GGA-PBEsol predicts that Y2AlInO6 (Cm, No. 8) has an incompressibility of 164 GPa.
GGA-PBEsol predicts that V6Sn2O (P-3m1, No. 164) has an incompressibility of 173 GPa.
PET-MAD-S 1.6 (machine-learned potential) gives Al5P2AsN2 (I-4m2, No. 119) an incompressibility of 119 GPa.
GGA-PBEsol predicts that Ti2ZnGa5 (Cmmm) has an incompressibility of 112 GPa.
BEEF-vdW predicts that Cs2Rb2BeP2 (R-3m, No. 166) has an incompressibility of 14 GPa.
Stillinger-Weber (force field) gives Cd2Hg4TeS3Se2 (P1, No. 1) an incompressibility of 57 GPa.
GGA-PBEsol gives YAg2In4 (P4/mmm, No. 123) an incompressibility of 71 GPa.
HSE gives InRhF6 (R-3, No. 148) an incompressibility of 30 GPa.
HISS gives W5Ag (Cmmm, No. 65) an incompressibility of 296 GPa.
LDA gives Na2ZnO2 (I4/mmm) an incompressibility of 63 GPa.
GGA-PBEsol predicts that Sc2Cu2C (R-3m, No. 166) has an incompressibility of 104 GPa.
MACE-MPA-0 (machine-learned potential) gives Ba2AgCuSb2 (P-6m2, No. 187) an incompressibility of 41 GPa.